Computed values

Calculations on Ru2Si (space group Pnma) (0.2 at.% excess Si) with r2SCAN + transition-state theory with r2SCAN vibrations (remark: this method missed its lab check on diffusion in compounds; a lower path may exist) yield a Arrhenius activation energy at 300 °C of the net-transport (not tracer) diffusivity of Ru (along a) of 2.32 eV, a log10 of the net-transport (not tracer) diffusivity of Ru in cm²/s at 100 °C (along a) of -36.0, a log10 of the net-transport (not tracer) diffusivity of Ru in cm²/s at 300 °C (along a) of -25.0, a log10 of the net-transport (not tracer) diffusivity of Ru in cm²/s at 400 °C (along a) of -22.0, a prefactor of the net-transport (not tracer) diffusivity of Ru (along a) of 3e-05 cm²/s and an activation volume of the net-transport (not tracer) diffusivity of Ru (along a) of 0.88 atomic volumes.